formula; symmetry; method; result
CaAu; Pnma; PBE; energy of formation -0.82 eV/atom
SrBe3O4; P-62c; HSE06; calculated least direct gap 5.72 eV